Cu2CdGeS4 (Pmn21), at 12 GPa by rSCAN => computed band gap 1.3 eV [measured: Cu2CdGeS4 (orthorhombic, Pmn21) at ambient pressure: band gap = 2.05 eV]
Al2Co3Pt3 (Pmmm) by DFT (r2SCAN) => computed band gap 0.0 eV